Calculated properties

unsupported (011) nanosheet comprising 8 cationic layers of orthorhombic Pca21-ZrO2, polar axis ∥ c, double-sided H2O adsorption at 2 per 38 Å² per face | r2SCAN on r2SCAN+rVV10 geometries (remark: not checked against measurements; includes the effect of the field from its faces' net charge; it may have no barrier to the lower form; only metastable) | surface excess energy per unit area relative to the parent crystal and gaseous H2O at 0 K, averaged over both sides: 0.354 J/m^2 | E_rel w.r.t. monoclinic P21/c bulk and H2O(g) at 0 K: 154.3 meV per cation
5-cation-layer free-standing (111) slab of cubic P-43m HfO2, H2O uptake: 4 per 44 Å² per face | r2SCAN on r2SCAN+rVV10 geometries (remark: not checked against measurements; the film left that phase as it relaxed, and what it became depends on the search) | surface excess energy per unit area relative to the parent crystal and gaseous H2O at 0 K, averaged over both sides: -0.502 J/m^2 | E_rel w.r.t. monoclinic P21/c bulk and H2O(g) at 0 K: 37.3 meV per cation
unsupported (001) nanosheet comprising 6 cationic layers of orthorhombic Pca21-Hf0.5Zr0.5O2, polar c axis, alternating Hf and Zr planes, 1×2 supercell, 1 OH⁻ adsorbed on the positive surface and 1 H⁺ on the negative surface per 53 Å² cell | one-shot HSE06 on r2SCAN+rVV10 orbitals and geometries (remark: not checked against measurements; includes the effect of the field from its faces' net charge) | surface excess energy per unit area relative to the parent crystal and gaseous H2O at 0 K, averaged over both sides: 1.397 J/m^2 | E_rel w.r.t. monoclinic P21/c bulk and H2O(g) at 0 K: 450.9 meV per cation